DFT results

crystal & system & theory & remark & result \\
\hline
decomposition of adsorbed cyclo[CH(SiH$_{3}$)CHCHCHCH] to adsorbed cyclo[CH(SiH$_{2}$)CHCHCHCH] and adsorbed H on Si-terminated tetragonal MoSi$_{2}$(112) & - & harmonic transition-state theory on rev-vdW-DF2 & this method missed its lab check on barriers; the surface itself rearranges & 300 °C reverse rate constant per site at unit coverages, log10(k/s⁻¹) -3.3 \\
splitting of surface-bound Si$_{2}$H$_{6}$ into 2 surface-bound SiH$_{3}$ fragments on ruthenium(0001) with a pre-existing oxygen coverage of 5.9 atoms per nm² & A = 1.02 nm² & harmonic transition-state theory on optB88-vdW//rev-vdW-DF2 & the same calculation in rev-vdW-DF2 missed its lab check on clean surfaces' barriers & 300 °C reverse rate constant per site at unit coverages, log10(k/s⁻¹) 6.6; log10 of the reactive sticking probability at 300 °C, assuming no blocking by the layer 0.0 \\
*Nb(CH$_{3}$)$_{3}$Cl$_{2}$ → *Nb(CH$_{2}$)(CH$_{3}$)$_{2}$Cl$_{2}$ + *H on NbSi$_{2}$(10$\bar{1}$2) (Si-terminated) & - & harmonic transition-state theory on RPBE//rev-vdW-DF2 & a bond is so stretched that an adsorbate may be little more than its pieces; the barrier may be too low, as DFT didn't follow the whole path & 300 °C reverse rate constant per site at unit coverages, log10(k/s⁻¹) -1.9 \\
the reaction Ni(iPr-dad)2* → Ni(CH3CH(CH2)NCHCHNCH(CH3)CH3)(iPr-dad)* + H* on Ni-terminated δ-Ni2Si(100) (axes b < a < c) & iPr-dad: 1,4-diisopropyl-1,4-diazabutadiene & harmonic transition-state theory on RPBE//rev-vdW-DF2 & the barrier may be too low, as DFT didn't follow the whole path & 300 °C reverse rate constant per site at unit coverages, log10(k/s⁻¹) 5.5; log10 of the reaction probability per incident gas molecule at 300 °C -17.4 \\
reaction Ti(C6H6)2* → Ti(cyclo[CCHCHCHCHCH])(C6H6)* + H* on Si-terminated C54-TiSi2(111) precovered with 15.4 Si per nm² & A = 1.82 nm² & harmonic transition-state theory on rev-vdW-DF2 & this method missed its lab check on clean surfaces' barriers; the surface itself rearranges; the layer rearranges into a lower form than its reference; the barrier may be too high, as the path starts above the reactants' lowest state; the layer is metastable; the barrier may be too low, as DFT didn't follow the whole path & 300 °C reverse rate constant per site at unit coverages, log10(k/s⁻¹) -4.7 \\
the reaction BI* → B* + I* on Mo(110) & - & harmonic transition-state theory on RPBE//rev-vdW-DF2 & no saddle was found on the path & 300 °C reverse rate constant per site at unit coverages, log10(k/s⁻¹) 5.9 \\
CpTiCl3* + AlH$_{3}$* → CpTiCl2* + AlH$_{3}$Cl* on the Al-terminated γ-TiAl(110) surface & - & harmonic transition-state theory on r2SCAN+rVV10//rev-vdW-DF2 & the same calculation in rev-vdW-DF2 missed its lab check on barriers; a bond is so stretched that an adsorbate may be little more than its pieces; the energy of spin polarization is rev-vdW-DF2's; the path may rise further; only an estimate, as no saddle converged; the slab's lower magnetic state isn't used; further bonds break past the saddle & 300 °C reverse rate constant per site at unit coverages, log10(k/s⁻¹) -3.4 \\
the reaction RuO3(OH)* → RuO4* + H* on Al-terminated RuAl(100) & - & harmonic transition-state theory on optB88-vdW//rev-vdW-DF2 & the same calculation in rev-vdW-DF2 missed its lab check on barriers; the surface itself rearranges & 300 °C reverse rate constant per site at unit coverages, log10(k/s⁻¹) 2.1 \\
CpH(ads) → Cp(ads) + H(ads) on Al-terminated Al$_{3}$Ta(110) & - & harmonic transition-state theory on rev-vdW-DF2 & this method missed its lab check on barriers; a lower minimum than the products' lies just after the saddle & 300 °C reverse rate constant per site at unit coverages, log10(k/s⁻¹) 7.0 \\
WOCl$_{4}$(a) + Si(a) → WOCl$_{3}$(a) + SiCl(a) on tetragonal WSi$_{2}$(112) (Si-terminated) & - & harmonic transition-state theory on RPBE//rev-vdW-DF2 & the surface itself rearranges; the saddle has no imaginary mode on a rigid slab; the barrier may be far too high, as the path may not begin at the reactant's lowest pose & 300 °C reverse rate constant per site at unit coverages, log10(k/s⁻¹) 3.6 \\
*Si$_{3}$H$_{8}$ → *SiH$_{3}$SiH$_{2}$SiH$_{2}$ + *H on CoSi$_{2}$(111) (Si-terminated) & - & harmonic transition-state theory on r2SCAN+rVV10//rev-vdW-DF2 & the same calculation in rev-vdW-DF2 missed its lab check on barriers; a pose with a barely broken bond is lower; the saddle is mainly another motion than the bond's breaking & 300 °C reverse rate constant per site at unit coverages, log10(k/s⁻¹) 0.1 \\
reaction CH3C* → CH3* + C* on Si-terminated HfSi(210) (axes b < c < a) & - & harmonic transition-state theory on rev-vdW-DF2 & this method missed its lab check on barriers; the surface itself rearranges & 300 °C reverse rate constant per site at unit coverages, log10(k/s⁻¹) 6.1 \\
CH$_{3}$NH dissociation into CH$_{3}$ and NH on the Si-terminated (011) surface of PtSi (lattice axes b < a < c) & - & harmonic transition-state theory on r2SCAN+rVV10//rev-vdW-DF2 & the same calculation in rev-vdW-DF2 missed its lab check on barriers; the surface itself rearranges & 300 °C reverse rate constant per site at unit coverages, log10(k/s⁻¹) -13.3 \\
the reaction Al(CH3)2I* → Al(CH3)I* + CH3* on Cu(111) & - & harmonic transition-state theory on rev-vdW-DF2 & this method missed its lab check on barriers; a bond is so stretched that an adsorbate may be little more than its pieces & 300 °C reverse rate constant per site at unit coverages, log10(k/s⁻¹) 10.1 \\
SiH$_{3}$OC(CH$_{3}$)(CHC(CH$_{3}$)(O))* → acac* + SiH$_{3}$* on Ir(111) & acac: acetylacetonate & harmonic transition-state theory on RPBE//rev-vdW-DF2 & the path may rise further; the barrier may be far too high, as the path may not begin at the reactant's lowest pose; it probably has a faster way to split; only an estimate, as no saddle converged; further bonds break past the saddle & 300 °C reverse rate constant per site at unit coverages, log10(k/s⁻¹) 6.5; log10 of the reaction probability per incident gas molecule at 300 °C -9.8 \\
reaction AlH$_{2}$* + CoCl$_{2}$* → AlH$_{2}$Cl* + CoCl* on the Al/Co-terminated CoAl(110) surface & - & harmonic transition-state theory on r2SCAN+rVV10//rev-vdW-DF2 & the same calculation in rev-vdW-DF2 missed its lab check on barriers; the energy of spin polarization is rev-vdW-DF2's; the program warned about an electronic state; may be too high, as its change with spin is borrowed; the saddle is only one stage's, and another may be higher; DFT didn't follow the whole path; the slab's lower magnetic state isn't used & 300 °C reverse rate constant per site at unit coverages, log10(k/s⁻¹) 0.5 \\
dissociation of adsorbed SiCl$_{3}$OCH$_{3}$ into adsorbed CH$_{3}$O and SiCl$_{3}$ on the Si-terminated TaSi$_{2}$(10$\bar{1}$2) surface & - & harmonic transition-state theory on RPBE//rev-vdW-DF2 & DFT didn't follow the whole path & 300 °C reverse rate constant per site at unit coverages, log10(k/s⁻¹) 1.3; log10 of the reaction probability per incident gas molecule at 300 °C -15.9 \\
hydrogen transfer from adsorbed SiH$_{2}$OCH(CH$_{2}$N(CH$_{3}$)$_{2}$)(CH$_{3}$) to the Ni(111) surface leaving adsorbed SiHOCH(CH$_{2}$N(CH$_{3}$)$_{2}$)(CH$_{3}$) & - & harmonic transition-state theory on rev-vdW-DF2 & this method missed its lab check on barriers & 300 °C reverse rate constant per site at unit coverages, log10(k/s⁻¹) 9.5 \\
H loss from adsorbed Mo(NH) to give MoN* and H* on β-Mo$_{2}$N(001) with Mo/N termination & - & harmonic transition-state theory on optB88-vdW//rev-vdW-DF2 & the same calculation in rev-vdW-DF2 missed its lab check on barriers & 300 °C reverse rate constant per site at unit coverages, log10(k/s⁻¹) 3.3 \\
the reaction HCOOH* → COOH* + H* on Rh(111) precovered with 3.0 CH2CHCH2 per nm² & 1.01 nm² cell & harmonic transition-state theory on RPBE//rev-vdW-DF2 & - & 300 °C reverse rate constant per site at unit coverages, log10(k/s⁻¹) 3.6 \\
SiI$_{3}$OC(CH$_{3}$)(CHC(CH$_{3}$)(O))_ad → acac_ad + SiI$_{3}$_ad on RuSi(110) (CsCl prototype, Ru/Si termination) & acac: acetylacetonate & harmonic transition-state theory on r2SCAN+rVV10//rev-vdW-DF2 & the same calculation in rev-vdW-DF2 missed its lab check on barriers; it probably has a faster way to split; only an estimate, as no saddle converged & 300 °C reverse rate constant per site at unit coverages, log10(k/s⁻¹) -4.4; log10 of the reaction probability per incident gas molecule at 300 °C 0.0 \\
the reaction HF* → F* + H* on Al-terminated θ-CuAl2(001) precovered with 10.9 F per nm² & 1.46 nm² cell & harmonic transition-state theory on r2SCAN+rVV10//rev-vdW-DF2 & the same calculation in rev-vdW-DF2 missed its lab check on clean surfaces' barriers; the surface itself rearranges; the layer has a lower arrangement that the search missed; the barrier may be too high, as the path starts above the reactants' lowest state; counts from the reactant's rearranged layer; the top may be too high, as its layer is in a higher form than the reactant's; the search may have missed a lower arrangement of the layer; may include a further rebuilding of the surface; the saddle is mainly another motion than the bond's breaking & 300 °C reverse rate constant per site at unit coverages, log10(k/s⁻¹) -20.6 \\
reaction AlH(CH$_{3}$)$_{2}$I* + ScI$_{2}$* → Al(CH$_{3}$)$_{2}$I* + ScHI$_{2}$* on the Al/Sc-terminated Al$_{3}$Sc(111) surface & - & harmonic transition-state theory on RPBE//rev-vdW-DF2 & the barrier may be too low, as DFT didn't follow the whole path & 300 °C reverse rate constant per site at unit coverages, log10(k/s⁻¹) 10.8 \\
reaction cyclo[C(CH3)CH2CH2CHCH]* → MeCpH* + H* on Sc/Si-terminated ScSi(010) (axes c < a < b) & MeCpH: 1-methylcyclopentadiene & harmonic transition-state theory on rev-vdW-DF2 & this method missed its lab check on barriers; the barrier may be too low, as DFT didn't follow the whole path & 300 °C reverse rate constant per site at unit coverages, log10(k/s⁻¹) 6.7 \\